Simulation summary

alpha-cristobalite SiO2 (101) surface carrying 4.9 × 10¹⁴ single silanols/cm², band of the C-C stretch of CH3 bonded to C (mixed with the C-C stretch of CH2 bonded to C and Si; one mode per cell) at the reacting site after the step O-H* + Si(nPr)Cl3 → O-Si(nPr)Cl2* + HCl, supercell cross-section 1.6 nm²
functional: rev-vdW-DF2
remark: not checked against measurements; the product may have lower forms
infrared intensity per cell for polarization perpendicular to the surface: 0.1 km/mol